{"compound": "In transport along the Σ9 (221) symmetric [1-10]-tilt grain boundary in face-centered cubic Cu", "method": "RPBE", "remark": "the same calculation in r2SCAN missed its lab check", "activation energy including any defect formation (along [1-10]) [eV]": 0.76}